First-principles data

halite-type Al0.83Sc0.17N with lutetium replacing 12.5% of the host cations (stress-free, one quasi-random Al34Sc8Lu6N48 cell) was studied in LDA (remark: not checked against measurements), where its lattice constant a equals 4.200 Å.
The etch step (*Si)SiHF2 + H2O(g) → *SiH + SiHF2(OH)(g) (H2O breaking the last Si-Si back bond) on H/Si(111) at a coverage of one H on every top-layer Si atom (1.15 nm² cell) was studied in HSE06-D3(BJ)//r²SCAN+rVV10 (remark: not checked against measurements), where its adsorption energy before reaction (negative if bound) equals -0.21 eV, its reaction energy (from the separated reactants to the separated products) equals -0.79 eV, its reaction energy (from the separated reactants to the adsorbed products, before desorption) equals -1.01 eV and its desorption energy of the gaseous product equals 0.21 eV.
Within r²SCAN-D4//PBE0-D3(BJ), the gas-phase reaction AlH2Br → AlBr + H2 (remark: the same calculation in ωB97M-V missed its lab check on main-group barriers; the program warned about an electronic state) is found to have an activation enthalpy at 298 K (one step) of 289.4 kJ/mol.
CH2CC on Al-terminated RuAl(100) was studied in rev-vdW-DF2, where its net Bader charge on the adsorbate equals -2.57 e, its work function change on adsorption (one adsorbate per 1.07 nm²) equals 0.55 eV and its highest harmonic wavenumber of the adsorbate equals 3046 cm-1.
Mo–ring bond cleavage in adsorbed Mo(cyclo[C(CH2)CHCHCHCHCH]) on Mo(110), giving Mo* and cyclo[C(CH2)CHCHCHCHCH]* was studied in rev-vdW-DF2 (remark: this method puts whole depositions too far uphill), where its reaction energy (each species adsorbed separately) equals -0.05 eV.
An O atom (bonded to 1 In, 1 Ga and 1 Zn; 2.75 Å from the defect) at an O vacancy holding one H (charge -1; as H on metal; the missing O was bonded to 1 In, 1 Ga and 1 Zn; nearest metals Ga at 1.8 Å, Zn at 2.1 Å, In at 2.3 Å, Zn at 2.9 Å and Zn at 3.2 Å) in low-density non-crystalline InGaZnO4 (mass density 5.24 g/cm³) was studied in r²SCAN (remark: not checked against measurements; a learned potential made the glass; it may ionize in a larger cell; metals trap two of the electrons, and in HSE06 such forms are almost never as stable as charge +1; without the cell's charged background, about 0.2 eV higher per unit of positive charge; with the core hole its sign may differ), where its initial-state O 1s binding-energy shift (relative to its element's mean in the defect-free film) equals -0.27 eV and its initial-state O 1s binding-energy shift (relative to the same atom without the defect) equals 0.14 eV.
one CH4 molecule on a defect-free, unsupported hexagonal SiO2 bilayer membrane was studied in RPBE-D3(0) on r²SCAN+rVV10 geometries (remark: r2SCAN+rVV10 missed its lab check on the few such cases measured; partly strain, at r2SCAN+rVV10's lattice constant), where its energy relative to the free gas (at the transition state for passing through) equals 2.07 eV, its barrier to pass through the sheet from its physisorption well equals 2.20 eV and its barrier from its well within the opening to the highest point of its way through equals 1.59 eV.
One N2 molecule in amorphous AlN (at one cell's lowest site, centred 2.49 Å from the nearest atom of the undisturbed glass, closest contact N to Al 2.07 Å, at rest) was studied in r²SCAN+rVV10 (remark: a learned potential made the glass; for the intact gas, which may also react with the glass; the gas is partly an ion, which semilocal DFT favours), where its harmonic wavenumber of the guest with the glass held still (highest mode) equals 2320 cm-1, its harmonic wavenumber of the guest with the glass held still (2nd highest mode) equals 340 cm-1, its harmonic wavenumber of the guest with the glass held still (3rd highest mode) equals 290 cm-1, its harmonic wavenumber of the guest with the glass held still (4th highest mode) equals 250 cm-1, its harmonic wavenumber of the guest with the glass held still (5th highest mode) equals 230 cm-1 and its harmonic wavenumber of the guest with the glass held still (6th highest mode) equals 160 cm-1.
the vapor-phase conversion of AlH(CH3)2 and SiH2Cl2 into AlH2(CH3) and SiHCl2CH3 by exchange of ligands was studied in CCSD(T)//ωB97X-D3(BJ) (remark: not checked against measurements), where its activation enthalpy at 298 K (from separated reactants, singlet path) equals 70.1 kJ/mol.
The initial uptake of MoCl5 after the inhibitor (dimethylamino)trimethylsilane (100 Pa; a full layer wherever it stays) on bare Mo(110) versus dried amorphous SiO2, with strained, exposed Si and 1.4 free OH per nm² (precursor at 10 Pa) was studied in transition-state theory on r²SCAN+rVV10 (no better than guessing on published processes) (remark: this method missed its lab check on sticking probabilities; first steps on ideal surfaces, not a film's selectivity; one patch of a glass that a learned potential made; the slab has a lower form; this approach missed its lab check on selectivity; uptake on Mo(110) may be too high), where its log10 of the uptake rate on Mo(110) over that on dried SiO2 (250 °C) equals 7.0.
the gas-phase dissociative electron attachment e⁻ + SnH2(OMe) → SnH(OMe) + H⁻ was studied in r²SCAN-D4//ωB97X-D3(BJ) (remark: not checked against measurements), where its thermochemical threshold energy at 0 K equals 0.91 eV.
a lone Ag atom on free-standing graphene with a triangular tetravacancy (central C and its three neighbours missing) singly H-terminated at its 6 rim sites was studied in r²SCAN+rVV10 (remark: this method missed its lab check), where its binding energy (at its deepest site, against the free atom, positive if bound) equals 0.81 eV, its energy relative to the free atom (at the transition state for passing through) equals 0.12 eV, its energy relative to bulk Ag (at its deepest site) equals 2.35 eV, its energy relative to bulk Ag (at the transition state for passing through) equals 3.29 eV, its energy relative to an adatom on the pristine sheet (at its deepest site) equals -0.54 eV and its energy relative to an adatom on the pristine sheet (at the transition state for passing through) equals 0.40 eV.
Within r²SCAN, a Zn atom (bonded to 4 O; 3.49 Å from the defect) at an O vacancy (charge 0; the missing O was bonded to 2 In and 2 Ga; nearest metals Ga at 1.5 Å, Ga at 1.9 Å, In at 2.4 Å, In at 2.5 Å and Zn at 3.5 Å) in amorphous 4:2:3 indium-gallium-zinc oxide (remark: such values missed their lab check; a learned potential made the glass; it may ionize in a larger cell) is found to have a quadrupole coupling C_Q of ⁶⁷Zn of -22.1 MHz and a field-gradient asymmetry η of 0.39.
Within HSE06 on r²SCAN geometries, an In atom (neighbours O at 2.09, 2.12, 2.19 and 2.39 Å; nearest metal Zn at 2.77 Å; 1.88 Å from the defect) with the most spin in its sphere at an O vacancy (charge +1; the missing O was bonded to 2 In, 1 Ga and 1 Zn; nearest metals Zn at 1.6 Å, In at 1.9 Å, In at 2.4 Å, Ga at 2.6 Å and Ga at 3.7 Å) in amorphous 2:3:1 indium-gallium-zinc oxide (remark: a learned potential made the glass; it may ionize in a larger cell; this form is never the stable one in HSE06) is found to have a net s spin on the atom (in its PAW sphere) of 0.207 electrons, a net p spin on the atom (in its PAW sphere) of 0.081 electrons and a net d spin on the atom (in its PAW sphere) of 0.004 electrons.
aqueous Ge–N bond cleavage by H2O2 (O–O bond intact) in the Ge(OH)3-NHGe(OH)3 cluster model of an oxidized germanium nitride surface (3 further explicit waters, etchant at 1 mol/L, an alternative to the lowest path found, associative path) was studied in ωB97M-V/C-PCM//B3LYP-D4 (remark: this method missed its lab check), where its Gibbs energy barrier at 25 °C (largest rise from the reactants or any minimum reached first) equals 61.3 kJ/mol.
P42/nmc tetragonal Hf0.5Zr0.5O2 containing 6.25% silicon on the metal sites (clamped to the polar phase's (111) plane at -1% biaxial strain, in its own lowest orientation, one quasi-random Hf15Zr15Si2O64 cell) was studied in HSE06 on r²SCAN+rVV10 geometries (remark: not checked against measurements; the tetragonal cell is distorted, and is tetragonal only on average), where its highest filled level relative to the polar Pca21 film's (aligned at the anions) equals -0.12 eV and its lowest empty level relative to the polar Pca21 film's (aligned at the anions) equals 0.03 eV.